Computed values

With revTPSS, we obtain for 6H-SiC in P6₃mc (started as P63mc (form 2)) (remark: doubtful: it includes the strain energy of another functional's geometry) an energy difference ΔE with respect to the R3m phase of -0.21 meV atom⁻¹.